- HfTi4Se8Te2 in No. 164, neutral interstitial H atom (H(i)), 45-atom simulation cell, with respect to the elemental phases: rVV10 defect formation enthalpy ΔH_f 0.42 eV
- BeHgS2 in R3m, neutral Hg vacancy, 28-atom cell, from the pure elements: r²SCAN defect formation enthalpy ΔH_f 1.63 eV
- Ra2YOsO6 in I4/mmm, neutral Y-on-Ra antisite, 40-atom cell, from the pure elements: HSE (remark: not the ground state; doubtful: it includes the strain energy of another functional's geometry) defect formation enthalpy ΔH_f 0.78 eV
- Pd2AgZn in No. 225, neutral Zn vacancy (V(Zn)), 32-atom simulation cell, with respect to the elemental phases: vdW-DF2 defect formation enthalpy ΔH_f 1.51 eV
- Sc3Zn9Al2 in No. 12, neutral Al vacancy (V(Al)), 28-atom simulation cell, with respect to the elemental phases: PET-OMAD-S (machine-learned potential) defect formation enthalpy ΔH_f 1.39 eV
- IrRh2Ni5 in No. 139, neutral Ir-on-Ni antisite (Ir(Ni)) (next to 2 Ir, 6 Ni and 4 Rh), 32-atom simulation cell, with respect to the elemental phases: SevenNet-l3i5 (machine-learned potential) defect formation enthalpy ΔH_f -0.06 eV
- CaAuZn2Ge in No. 107, neutral Zn vacancy (V(Zn)), 25-atom simulation cell, with respect to the elemental phases: rev-vdW-DF2 (remark: doubtful: it includes the strain energy of another functional's geometry) defect formation enthalpy ΔH_f 1.10 eV
- Hf5TiC6 in P4/mmm, neutral Hf vacancy (site 3 of 3), 48-atom cell, from the pure elements: r²SCAN defect formation enthalpy ΔH_f 9.65 eV
- Sr2NiGe2 in No. 12, neutral Ni vacancy (V(Ni)), 30-atom simulation cell, with respect to the elemental phases: HSE (remark: doubtful: it includes the strain energy of another functional's geometry) defect formation enthalpy ΔH_f 1.10 eV
- Ga8TeSe5S2 in No. 156, neutral interstitial Se (Se(i)), 48-atom simulation cell, with respect to the elemental phases: LDA (remark: doubtful: it includes the strain energy of another functional's geometry) defect formation enthalpy ΔH_f 0.58 eV
- LaYSbO2 in No. 107, neutral La-on-Y antisite (La(Y)), 25-atom simulation cell, with respect to the elemental phases: r2SCAN+SOC (remark: doubtful: it includes the strain energy of another functional's geometry) defect formation enthalpy ΔH_f 0.01 eV
- GeSi5 in R3, neutral Ge vacancy (site 1 of 2), 48-atom cell, Si-rich: LDA (remark: doubtful: it includes the strain energy of another functional's geometry) defect formation enthalpy ΔH_f 3.75 eV
- Zr3Ni4Si4 in No. 71, neutral Zr vacancy (V(Zr)) (12-fold site), 33-atom simulation cell, with respect to the elemental phases: r²SCAN defect formation enthalpy ΔH_f 4.41 eV
- CdZnIn4O8 in R3m, neutral Cd-on-Zn antisite, 56-atom cell, from the pure elements: r²SCAN defect formation enthalpy ΔH_f 0.67 eV
- MgRh2Zn3Si2 in No. 156, neutral Zn vacancy (V(Zn)) (next to 4 Rh, 3 Si and 4 Zn), 32-atom simulation cell, with respect to the elemental phases: HSE (remark: doubtful: it includes the strain energy of another functional's geometry) defect formation enthalpy ΔH_f 1.60 eV
- LaPdZnGe2 in No. 119, neutral Zn-on-Pd antisite (Zn(Pd)), 25-atom simulation cell, with respect to the elemental phases: GGA-PBEsol defect formation enthalpy ΔH_f 1.20 eV
- Mg12PtIn3 in No. 123, neutral In vacancy (V(In)) (site 1 of 2), 32-atom simulation cell, with respect to the elemental phases: HSE (remark: doubtful: it includes the strain energy of another functional's geometry) defect formation enthalpy ΔH_f 1.38 eV
- Zr4O in No. 221, neutral Zr vacancy (V(Zr)) (12-fold site), O-rich case, periodic cell with 40 atoms: HSE (remark: doubtful: it includes the strain energy of another functional's geometry) defect formation enthalpy ΔH_f 1.36 eV
- Co3AuSb12 in R-3, neutral Au-on-Sb antisite (next to 2 Co), 32-atom cell, from the pure elements: r2SCAN+rVV10 (remark: doubtful: it includes the strain energy of another functional's geometry) defect formation enthalpy ΔH_f 0.91 eV
- ordered Ta0.5Nb0.5O2 in No. 80, neutral O vacancy (V(O)) (site 2 of 4), 24-atom simulation cell, with respect to the elemental phases: r²SCAN defect formation enthalpy ΔH_f 5.80 eV
- In2GeSiO7 in No. 8, neutral Si-on-Ge antisite (Si(Ge)), 44-atom simulation cell, with respect to the elemental phases: HSE defect formation enthalpy ΔH_f -3.61 eV
- MgLa2Cu3Zn4 in P-4m2, neutral Cu vacancy (8-fold site), 30-atom cell, from the pure elements: OFR2 (remark: doubtful: it includes the strain energy of another functional's geometry) defect formation enthalpy ΔH_f 0.78 eV
- LaNiCu2 in No. 160, neutral Cu vacancy (V(Cu)) (6-fold site), 32-atom simulation cell, with respect to the elemental phases: r²SCAN defect formation enthalpy ΔH_f 1.44 eV
- YAgSnTe3 in No. 11, neutral Y-on-Ag antisite (Y(Ag)), 24-atom simulation cell, with respect to the elemental phases: r²SCAN defect formation enthalpy ΔH_f -1.15 eV